amorphous SiO2 with 4.1 OH per nm², band of the rock of CH3 bonded to Si (the 2nd highest in wavenumber of 3 such; one mode per cell) at the reacting site after the step O-H* + O-SiMe2(NMe2)* → (O)2SiMe2* + HNMe2 (earlier: SiMe2(NMe2)2 binds at O-H and loses NMe2 as HNMe2), 1.5 nm² cell by DFT (PBEsol) (remark: not checked against measurements; one small patch, and a learned potential made the glass; the product may have lower forms; rough, from few k-points) -> infrared intensity (per cell, summed over both in-plane directions) 2.7 km/mol